Formula, Case, Functional, Remark, Newly formed Si-O bond length in the product [Å]
amorphous SiO2 with 4.1 OH/nm², "reaction OH* + PhPO3H2 → C6H6O3P* + H2O (PhPO3H2 = phenylphosphonic acid), 1.45 nm² cell", r2SCAN+rVV10, one patch of a glass that a learned potential made; the slab has a lower form, 1.62